Simulation summary

Si-site As at the symmetric tilt grain boundary with (114) boundary plane and [1-10] tilt axis in C11b MoSi2 (most stable site, one solute atom per 0.81 nm²) was studied in r2SCAN meta-GGA, where its distance between the arsenic solute and its closest molybdenum neighbor equals 2.51 Å, its distance between the arsenic solute and its closest silicon neighbor equals 2.74 Å, its Bader charge of solute As equals -0.55 e and its Voronoi cell volume of the As solute equals 14.9 Å3.